Computed values

With WC, we obtain for KLiMgTe₂ (I4̄m2) an electron effective mass m* of 0.21 mₑ.
With r2SCAN-L, we obtain for MgZrCu4 (F-43m) a density of states within about 0.2 eV of the Fermi energy of 0.443 states/eV per atom.
With GGA-PBEsol, we obtain for GaIn₃Mg₂O₈ (R3̄m) (-3.6% equibiaxial strain in (112̄0)) an εs of 9.7.
Calculations on CuLa₃Se₇Sn (P6₃) (-1.5% axial strain in the [112̄0] direction) with r²SCAN yield a lattice parameter c of 6.454 Å, a ρ_calc of 5.990 g cm⁻³, an average distance from each atom to its closest neighbor of 2.580 Å, a shortest Sn nearest-neighbour distance of 2.501 Å, a maximum first-shell bond length around tin of 2.543 Å and an average transverse strain of 0.566 %. As measured, unstrained CuLa3Se7Sn (hexagonal, P63) has a = 10.721, c = 6.277 Å and a density of 6.1208 g/cm³ (calculated from X-ray cell).
With LDA, we obtain for Al₃IrPt₂ (Cmmm) a density of states within about 0.2 eV of the Fermi energy of 0.341 states/eV per atom.
Calculations on Al₂SiTe (I4̄2d) with LDA yield a theoretical band-gap energy of 0.87 eV.
With GGA-PBEsol, we obtain for ZrTaVSi6 (P2) a B0 of 171 GPa.
Calculations on Ag₄CuPt (C2/m) with optB86b-vdW (remark: doubtful: it includes the strain energy of another functional's geometry) yield a ΔEf of 0.03 eV/atom.
With vdW-DF-cx, we obtain for Ta3Al2 (P4/mbm) a density of states within about 0.2 eV of the Fermi energy of 0.317 states/eV per atom.
Calculations on BeSSe₄Zn₄ (R3m) with GGA-PBEsol yield a theoretical direct band gap of 1.624 eV.
Calculations on AlGaS₃ (Cc) with EV93 yield an electron effective mass m* of 0.49 mₑ.
With HSEsol, we obtain for K2SrMgP2 (P-4m2) (on the lattice of K2CaMgP2) a theoretical band-gap energy of 2.14 eV.
With TASK, we obtain for sulfuric anhydride (P6₃22) a theoretical band-gap energy of 0.21 eV.
With rev-vdW-DF2, we obtain for L12 Pt3Sn (Pm-3m) (+1% biaxial strain in the (001) plane) (remark: without LO-TO splitting) a top zone-centre optical mode of 167 cm-1.
With PET-OMat-S (machine-learned potential), we obtain for Pt2B (P63/mmc) (+0.75% biaxial strain in the (0001) plane) a frequency of the lowest Γ-point optical mode (negative values denote imaginary frequencies) of 22.88 cm-1.
With r²SCAN, we obtain for Au3Co2NiO6 (C2/m) (remark: not the ground state) a mean interatomic distance between cobalt and its 6 nearest neighbouring atoms of 1.917 Å and a mean interatomic distance between nickel and its 6 nearest neighbouring atoms of 1.987 Å.